Relaxed structures from a DFT study of interstitial F at the Ga core of the 90° Shockley partial in GaSb (F-43m)

They can include metastable forms and reference structures, such as a clean host or a free molecule. Learned potentials proposed many of the starting structures, and made any amorphous part.

The defect in the dipole's cell (FGa288Sb288, charge -1), relaxed in r2SCAN:
577
Lattice="21.2393 -21.3152 0.0118 23.7565 21.3152 -0.032 0 0 17.3492" pbc="T T T"
Sb 22.12 -18.207 0.013
Ga 24.598 -17.312 0.012
Sb 24.492 -14.656 0.009
Sb 16.976 -14.636 0.009
Ga 19.487 -13.748 0.012
Ga 26.958 -13.72 0.002
Sb 11.882 -11.094 0.02
Sb 19.447 -11.087 0.009
Sb 26.922 -11.078 -0.001
Ga 21.958 -10.207 0.004
Sb 21.987 -7.55 0.006
Sb 29.428 -7.564 -0.005
Ga 24.492 -6.654 0.002
Ga 31.918 -6.703 0.016
Ga 9.302 -6.62 0.017
Ga 16.988 -6.641 0.003
Sb 31.968 -4.052 0.014
Sb 9.209 -3.956 0.017
Sb 24.609 -3.992 0.005
Ga 4.144 -3.102 0.017
Ga 19.672 -3.118 0.018
Ga 27.119 -3.098 -0.007
Ga 1.229 0.45 0.035
Sb 22.851 3.105 -0.005
Sb 38.351 3.065 0.005
Sb 15.519 3.23 0.001
Ga 25.374 4.01 -0.005
Ga 40.847 4.021 -0.011
Ga 17.996 4.059 0.001
Sb 33.097 6.606 0.022
Sb 18.063 6.691 0.002
Sb 25.496 6.668 -0.003
Ga 28.017 7.548 0.001
Ga 35.628 7.526 -0.007
Ga 20.548 7.563 -0.003
Sb 20.572 10.211 0
Sb 28.06 10.212 -0.002
Ga 15.61 11.042 0.028
Ga 23.057 11.108 -0.009
Ga 30.577 11.098 0.011
Sb 23.02 13.765 -0.011
Sb 30.553 13.768 -0.005
Ga 18.052 14.574 -0.016
Ga 25.511 14.657 -0.013
Sb 25.406 17.314 -0.02
Ga 20.401 18.184 -0.017
Sb 3.77 -0.447 0.099
Ga 8.599 0.428 0.079
Ga 33.071 3.912 0.068
Sb 15.583 13.68 0.067
Ga 34.467 -3.262 0.186
Ga 14.96 0.667 0.355
Sb 34.984 -0.682 0.693
Ga 12.659 0.66 1.328
Sb 37.622 -0.654 1.918
Sb 13.224 -3.86 2.001
Sb 11.888 3.154 2.024
Sb 30.628 -11.101 2.144
Ga 13.174 -6.548 2.095
Ga 15.859 -3.056 2.143
Sb 31.102 -0.496 2.121
Sb 23.743 -0.447 2.141
Ga 26.285 0.459 2.085
Ga 42.512 0.474 2.14
Ga 7.033 4.053 2.121
Ga 14.3 4.148 2.14
Ga 9.42 7.587 2.097
Sb 21.651 17.289 2.149
Ga 24.119 18.195 2.147
Sb 18.388 -18.19 2.179
Ga 20.879 -17.291 2.182
Sb 20.754 -14.64 2.177
Sb 28.192 -14.624 2.153
Ga 15.659 -13.792 2.179
Ga 23.249 -13.757 2.173
Sb 15.653 -11.105 2.171
Sb 23.204 -11.104 2.169
Ga 33.128 -10.29 2.159
Ga 10.621 -10.161 2.193
Ga 18.179 -10.203 2.179
Ga 25.692 -10.202 2.171
Sb 33.114 -7.663 2.165
Sb 25.715 -7.551 2.169
Sb 10.633 -7.465 2.179
Sb 18.217 -7.534 2.187
Ga 28.209 -6.672 2.16
Ga 20.746 -6.643 2.17
Sb 5.452 -3.968 2.194
Sb 20.844 -3.989 2.221
Sb 28.306 -4.016 2.16
Ga 38.003 -3.269 2.167
Ga 30.798 -3.155 2.185
Ga 23.37 -3.099 2.165
Ga 7.96 -3.023 2.231
Ga 18.91 0.468 2.173
Sb 4.597 3.098 2.17
Sb 19.137 3.121 2.178
Sb 26.634 3.108 2.151
Ga 36.933 3.862 2.166
Ga 21.64 3.997 2.17
Ga 29.202 3.968 2.159
Sb 29.294 6.643 2.161
Sb 36.885 6.57 2.155
Sb 21.759 6.656 2.167
Sb 14.355 6.758 2.167
Ga 16.855 7.55 2.185
Ga 31.838 7.506 2.204
Ga 24.255 7.562 2.166
Sb 16.856 10.185 2.19
Sb 24.3 10.222 2.164
Sb 31.866 10.201 2.177
Ga 19.328 11.088 2.17
Ga 26.805 11.116 2.164
Sb 19.288 13.734 2.168
Sb 26.784 13.779 2.159
Ga 21.761 14.636 2.16
Ga 29.292 14.683 2.166
Sb 23.772 20.854 2.159
Ga 35.588 -6.816 2.276
Sb 16.42 -0.437 2.263
Ga 5.085 0.455 2.251
Sb 34.287 3.011 2.291
Sb 35.561 -4.185 2.375
Sb 7.675 -0.359 2.417
Ga 33.548 0.445 2.609
Sb 12.643 -0.386 3.85
Ga 12.077 -2.985 4.231
Sb 41.226 -0.463 4.245
Ga 29.869 0.448 4.243
Ga 38.652 0.453 4.201
Ga 10.678 4.101 4.221
Sb 10.659 6.731 4.25
Sb 22.129 -18.202 4.35
Sb 24.484 -14.657 4.343
Sb 16.971 -14.649 4.342
Ga 19.484 -13.757 4.344
Ga 26.962 -13.768 4.336
Sb 19.448 -11.097 4.342
Sb 26.908 -11.122 4.335
Ga 29.389 -10.253 4.319
Ga 14.391 -10.16 4.329
Ga 21.959 -10.216 4.336
Sb 21.99 -7.562 4.33
Sb 29.381 -7.62 4.329
Sb 14.405 -7.471 4.304
Ga 31.88 -6.85 4.332
Ga 24.489 -6.654 4.334
Ga 16.95 -6.603 4.347
Sb 31.881 -4.232 4.329
Sb 24.613 -3.997 4.323
Ga 27.114 -3.105 4.323
Sb 27.382 -0.45 4.302
Ga 1.248 0.46 4.328
Ga 22.57 0.489 4.338
Sb 15.459 3.109 4.277
Sb 22.869 3.135 4.344
Sb 38.319 3.098 4.319
Sb 8.208 3.226 4.324
Ga 25.392 4.016 4.322
Ga 40.843 4.007 4.307
Sb 18.04 6.615 4.347
Sb 25.516 6.678 4.327
Ga 20.519 7.531 4.337
Ga 35.626 7.508 4.335
Ga 13.133 7.595 4.337
Ga 28.037 7.566 4.325
Sb 13.12 10.219 4.34
Sb 20.558 10.184 4.331
Sb 28.086 10.238 4.326
Ga 23.042 11.092 4.333
Ga 30.608 11.145 4.336
Sb 23.009 13.749 4.329
Sb 30.617 13.833 4.327
Ga 18.052 14.596 4.347
Ga 25.498 14.642 4.325
Sb 25.383 17.298 4.318
Ga 20.408 18.201 4.313
Ga 24.607 -17.305 4.351
Sb 11.879 -11.109 4.354
Ga 9.384 -6.5 4.357
Sb 39.216 -4.071 4.361
Sb 17.029 -3.942 4.359
Sb 9.408 -3.791 4.357
Ga 4.112 -3.117 4.351
Ga 19.59 -3.035 4.427
Sb 3.756 -0.458 4.352
Sb 20.049 -0.403 4.35
Ga 15.114 0.448 4.381
Sb 30.431 3.064 4.356
Ga 17.972 3.95 4.408
Sb 33.089 6.593 4.405
Ga 15.621 11.028 4.366
Sb 15.603 13.656 4.406
Ga 34.291 -3.289 4.541
Ga 33.052 3.897 4.465
Ga 8.789 0.659 4.695
Sb 33.802 -0.695 5.064
Ga 11.073 0.647 5.696
Sb 31.152 -0.668 6.262
F 18.465 -2.022 6.439
Sb 37.665 -0.503 6.433
Ga 42.492 0.458 6.419
Sb 11.825 3.136 6.37
Ga 9.431 7.572 6.438
Sb 18.361 -18.203 6.513
Ga 20.86 -17.306 6.516
Sb 20.741 -14.65 6.517
Sb 28.191 -14.615 6.52
Ga 23.239 -13.768 6.514
Ga 15.706 -13.738 6.51
Sb 15.677 -11.069 6.494
Sb 23.191 -11.112 6.512
Sb 30.632 -11.105 6.485
Ga 33.119 -10.254 6.52
Ga 10.616 -10.174 6.522
Ga 18.199 -10.183 6.507
Ga 25.68 -10.218 6.501
Sb 25.696 -7.569 6.505
Sb 33.109 -7.627 6.529
Sb 10.624 -7.482 6.522
Sb 18.232 -7.523 6.501
Ga 20.769 -6.663 6.504
Ga 28.189 -6.709 6.5
Ga 13.154 -6.56 6.49
Sb 28.252 -4.065 6.502
Sb 5.426 -4.003 6.509
Sb 20.91 -4.019 6.508
Sb 13.207 -3.88 6.483
Ga 30.741 -3.269 6.477
Ga 37.961 -3.168 6.509
Ga 7.921 -3.053 6.506
Ga 23.417 -3.106 6.501
Sb 23.743 -0.449 6.51
Ga 26.248 0.478 6.492
Sb 19.153 2.904 6.512
Sb 4.598 3.112 6.51
Sb 26.612 3.122 6.502
Ga 14.314 3.994 6.463
Ga 21.566 3.992 6.494
Ga 29.16 4.004 6.496
Ga 37.039 3.991 6.526
Ga 7.045 4.065 6.52
Sb 14.335 6.647 6.483
Sb 21.758 6.651 6.5
Sb 29.276 6.668 6.504
Sb 36.951 6.659 6.501
Ga 16.824 7.517 6.509
Ga 24.255 7.549 6.496
Ga 31.812 7.542 6.541
Sb 16.842 10.161 6.531
Sb 24.299 10.209 6.498
Sb 31.854 10.222 6.515
Ga 19.324 11.056 6.501
Ga 26.803 11.099 6.496
Sb 19.297 13.703 6.499
Sb 26.773 13.76 6.492
Ga 21.76 14.643 6.495
Ga 29.278 14.654 6.491
Sb 21.654 17.302 6.487
Ga 24.126 18.207 6.487
Sb 23.8 20.869 6.463
Ga 35.596 -6.805 6.579
Sb 35.567 -4.173 6.647
Ga 15.806 -2.987 6.555
Sb 7.332 -0.438 6.615
Ga 18.587 -0.039 6.566
Ga 4.855 0.451 6.558
Sb 34.519 3.064 6.635
Sb 15.91 -0.328 6.76
Ga 35.237 0.491 6.943
Sb 11.076 -0.416 8.207
Ga 11.707 -3.016 8.542
Ga 30.132 0.451 8.543
Sb 14.442 -7.517 8.635
Sb 27.549 -0.454 8.593
Sb 41.385 -0.466 8.626
Ga 38.902 0.438 8.553
Sb 30.47 3.093 8.635
Ga 18.039 4.022 8.602
Ga 10.688 4.085 8.555
Sb 10.65 6.712 8.605
Ga 13.136 7.551 8.645
Sb 22.121 -18.207 8.687
Ga 24.598 -17.31 8.685
Sb 24.491 -14.654 8.682
Sb 16.975 -14.635 8.684
Ga 19.486 -13.745 8.687
Ga 26.958 -13.719 8.676
Sb 11.88 -11.097 8.695
Sb 19.446 -11.085 8.682
Sb 26.921 -11.078 8.673
Ga 14.404 -10.191 8.667
Ga 21.958 -10.208 8.683
Ga 29.413 -10.21 8.653
Sb 21.986 -7.552 8.686
Sb 29.426 -7.564 8.668
Ga 24.491 -6.653 8.677
Ga 31.917 -6.703 8.69
Ga 9.3 -6.621 8.692
Ga 16.98 -6.635 8.677
Sb 31.965 -4.051 8.689
Sb 39.206 -4.101 8.653
Sb 9.206 -3.957 8.695
Sb 17.105 -3.984 8.666
Sb 24.616 -3.992 8.681
Ga 4.146 -3.102 8.692
Ga 19.658 -3.098 8.651
Ga 27.124 -3.096 8.671
Sb 20.044 -0.456 8.727
Ga 1.228 0.45 8.71
Ga 22.532 0.482 8.659
Sb 8.271 3.103 8.658
Sb 22.847 3.126 8.654
Sb 38.35 3.065 8.679
Sb 15.535 3.244 8.677
Ga 33.07 3.911 8.743
Ga 25.37 4.014 8.669
Ga 40.847 4.021 8.664
Sb 33.095 6.604 8.697
Sb 18.069 6.664 8.672
Sb 25.498 6.671 8.671
Ga 28.018 7.55 8.676
Ga 35.626 7.524 8.668
Ga 20.545 7.563 8.666
Sb 13.126 10.179 8.656
Sb 20.572 10.21 8.676
Sb 28.06 10.213 8.672
Ga 15.61 11.042 8.698
Ga 23.057 11.108 8.666
Ga 30.577 11.098 8.687
Sb 15.583 13.68 8.74
Sb 23.02 13.764 8.664
Sb 30.552 13.767 8.67
Ga 18.052 14.574 8.658
Ga 25.512 14.657 8.662
Sb 25.406 17.315 8.655
Ga 20.401 18.184 8.657
Sb 3.769 -0.447 8.774
Ga 8.604 0.424 8.751
Ga 34.465 -3.262 8.861
Ga 14.907 0.705 9.047
Sb 34.984 -0.682 9.367
Ga 12.635 0.673 10.041
Sb 37.622 -0.654 10.593
Sb 13.226 -3.858 10.675
Sb 11.875 3.168 10.703
Sb 28.192 -14.624 10.826
Ga 23.25 -13.758 10.849
Sb 15.653 -11.105 10.845
Sb 23.205 -11.105 10.847
Sb 30.628 -11.1 10.817
Ga 33.128 -10.29 10.832
Ga 25.693 -10.203 10.846
Sb 33.114 -7.663 10.838
Sb 25.716 -7.551 10.844
Ga 28.21 -6.673 10.836
Ga 13.175 -6.546 10.765
Sb 28.307 -4.016 10.839
Ga 38.003 -3.269 10.841
Ga 15.864 -3.055 10.809
Ga 23.382 -3.097 10.844
Sb 31.103 -0.496 10.796
Sb 23.732 -0.444 10.821
Ga 26.279 0.459 10.769
Ga 42.511 0.474 10.814
Sb 4.597 3.099 10.843
Sb 19.136 3.115 10.835
Sb 26.632 3.107 10.824
Ga 36.933 3.862 10.841
Ga 21.638 3.994 10.837
Ga 29.201 3.967 10.834
Ga 7.033 4.052 10.794
Ga 14.294 4.15 10.804
Sb 29.293 6.643 10.836
Sb 36.885 6.571 10.83
Sb 21.758 6.653 10.837
Sb 14.353 6.76 10.844
Ga 16.853 7.55 10.838
Ga 9.42 7.587 10.769
Ga 24.254 7.56 10.839
Sb 24.3 10.221 10.839
Ga 19.328 11.087 10.843
Ga 26.804 11.116 10.839
Sb 19.288 13.734 10.843
Sb 26.784 13.779 10.835
Ga 21.761 14.636 10.834
Ga 29.292 14.683 10.842
Sb 21.65 17.289 10.824
Ga 24.118 18.195 10.822
Sb 23.772 20.854 10.833
Sb 18.389 -18.19 10.853
Ga 20.88 -17.291 10.856
Sb 20.754 -14.64 10.851
Ga 15.658 -13.792 10.854
Ga 10.622 -10.16 10.867
Ga 18.179 -10.204 10.855
Sb 10.635 -7.464 10.854
Sb 18.215 -7.534 10.859
Ga 35.588 -6.816 10.949
Ga 20.747 -6.659 10.861
Sb 5.452 -3.968 10.871
Sb 20.861 -4.005 10.854
Ga 30.799 -3.155 10.862
Ga 7.96 -3.022 10.907
Sb 16.409 -0.433 10.906
Ga 5.085 0.456 10.924
Ga 18.902 0.462 10.886
Ga 31.837 7.506 10.879
Sb 16.855 10.185 10.859
Sb 31.867 10.201 10.853
Sb 35.561 -4.185 11.048
Sb 34.287 3.011 10.965
Sb 7.675 -0.358 11.089
Ga 33.548 0.445 11.284
Sb 12.669 -0.383 12.557
Ga 12.08 -2.978 12.899
Sb 41.226 -0.463 12.919
Ga 29.873 0.448 12.918
Ga 38.652 0.453 12.876
Sb 15.437 3.097 12.949
Ga 10.671 4.112 12.899
Sb 10.656 6.739 12.927
Sb 22.13 -18.203 13.024
Ga 24.608 -17.307 13.026
Sb 24.485 -14.659 13.018
Sb 16.972 -14.65 13.017
Ga 19.485 -13.76 13.018
Ga 26.963 -13.769 13.01
Sb 11.883 -11.104 13.028
Sb 19.45 -11.101 13.016
Sb 26.909 -11.123 13.009
Ga 29.391 -10.254 12.993
Ga 14.396 -10.154 13.003
Ga 21.961 -10.221 13.017
Sb 21.993 -7.565 13.017
Sb 29.383 -7.622 13.003
Sb 14.413 -7.462 12.975
Ga 31.882 -6.85 13.007
Ga 24.492 -6.656 13.01
Ga 16.963 -6.604 13.025
Ga 9.387 -6.498 13.032
Sb 31.884 -4.233 13.005
Sb 39.216 -4.071 13.035
Sb 24.61 -3.999 13.004
Sb 17.051 -3.932 13.036
Sb 9.411 -3.789 13.035
Ga 4.111 -3.117 13.026
Ga 19.632 -3.092 13.019
Ga 27.114 -3.108 13.003
Sb 3.756 -0.457 13.026
Sb 27.387 -0.453 12.977
Ga 1.248 0.46 13.002
Ga 22.538 0.453 13.028
Sb 22.864 3.105 13.004
Sb 30.433 3.065 13.031
Sb 38.319 3.097 12.994
Sb 8.206 3.228 12.999
Ga 17.924 3.985 13.004
Ga 25.389 4.005 12.996
Ga 40.843 4.006 12.982
Sb 18.033 6.639 13.015
Sb 25.511 6.67 13
Ga 20.522 7.53 13.005
Ga 35.628 7.511 13.01
Ga 13.13 7.599 13.011
Ga 28.034 7.562 13
Sb 13.119 10.222 13.015
Sb 20.557 10.183 13.006
Sb 28.085 10.235 13.001
Ga 15.62 11.029 13.036
Ga 23.042 11.092 13.007
Ga 30.608 11.145 13.011
Sb 23.008 13.749 13.004
Sb 30.619 13.834 13.002
Ga 18.052 14.597 13.021
Ga 25.497 14.642 13
Sb 25.382 17.297 12.993
Ga 20.408 18.201 12.988
Sb 19.988 -0.442 13.096
Ga 15.162 0.422 13.062
Ga 33.054 3.899 13.14
Sb 33.091 6.595 13.08
Sb 15.603 13.657 13.079
Ga 34.293 -3.29 13.215
Ga 8.791 0.66 13.364
Sb 33.806 -0.696 13.737
Ga 11.071 0.648 14.371
Sb 31.156 -0.669 14.936
Sb 11.818 3.139 15.045
Sb 37.666 -0.502 15.109
Ga 42.492 0.457 15.094
Ga 14.307 3.996 15.137
Ga 9.43 7.575 15.116
Sb 23.8 20.87 15.138
Sb 18.361 -18.204 15.187
Ga 20.86 -17.308 15.191
Sb 20.742 -14.652 15.191
Sb 28.19 -14.615 15.196
Ga 23.241 -13.772 15.19
Ga 15.706 -13.739 15.184
Sb 15.677 -11.07 15.168
Sb 23.195 -11.118 15.188
Sb 30.632 -11.104 15.161
Ga 33.119 -10.252 15.195
Ga 10.623 -10.165 15.197
Ga 18.2 -10.193 15.182
Ga 25.682 -10.22 15.176
Sb 25.699 -7.571 15.18
Sb 33.109 -7.626 15.204
Sb 10.635 -7.47 15.197
Sb 18.233 -7.532 15.178
Ga 20.759 -6.657 15.18
Ga 28.192 -6.711 15.174
Ga 13.173 -6.551 15.167
Sb 28.255 -4.068 15.178
Sb 5.425 -4.003 15.184
Sb 20.879 -4 15.181
Sb 13.219 -3.86 15.156
Ga 30.744 -3.27 15.153
Ga 37.962 -3.167 15.184
Ga 23.406 -3.102 15.176
Ga 7.921 -3.05 15.181
Ga 15.819 -3.006 15.229
Sb 23.751 -0.452 15.186
Ga 4.856 0.45 15.232
Ga 26.257 0.477 15.166
Sb 4.598 3.112 15.185
Sb 19.121 3.09 15.18
Sb 26.615 3.122 15.176
Ga 21.632 3.984 15.17
Ga 29.164 4.006 15.17
Ga 37.04 3.991 15.201
Ga 7.045 4.065 15.197
Sb 14.33 6.648 15.158
Sb 21.753 6.647 15.174
Sb 29.278 6.67 15.179
Sb 36.952 6.659 15.176
Ga 16.814 7.527 15.182
Ga 24.255 7.544 15.17
Ga 31.815 7.546 15.215
Sb 16.84 10.168 15.205
Sb 24.297 10.205 15.172
Sb 31.859 10.227 15.189
Ga 19.323 11.057 15.176
Ga 26.802 11.096 15.171
Sb 19.296 13.703 15.173
Sb 26.772 13.758 15.166
Ga 21.759 14.643 15.17
Ga 29.277 14.653 15.165
Sb 21.654 17.302 15.162
Ga 24.125 18.207 15.161
Ga 35.597 -6.806 15.254
Sb 35.569 -4.174 15.322
Sb 7.335 -0.434 15.287
Ga 18.68 0.446 15.25
Sb 34.52 3.064 15.309
Sb 16.075 -0.346 15.416
Ga 35.238 0.491 15.618
Sb 11.067 -0.414 16.873
Ga 11.71 -3.008 17.226
Ga 38.902 0.438 17.228
Ga 30.138 0.451 17.216
Ga 10.692 4.085 17.236
Ga 14.408 -10.19 17.342
Ga 29.414 -10.21 17.329
Sb 14.448 -7.513 17.314
Sb 39.206 -4.1 17.328
Sb 17.111 -3.981 17.342
Sb 20.012 -0.465 17.337
Sb 27.557 -0.457 17.264
Sb 41.385 -0.466 17.301
Ga 22.523 0.457 17.332
Sb 8.273 3.107 17.334
Sb 30.472 3.094 17.31
Sb 10.65 6.712 17.282
Ga 13.135 7.553 17.322
Sb 13.125 10.181 17.331
